Computed values

According to DFT (LDA), SnSi3O8 (space group Immm) (remark: doubtful: the cell and its end members may not have kept one structure) has a formation energy referenced to the P42/mnm phases of SnO2 and SiO2 of 122.9 meV atom⁻¹.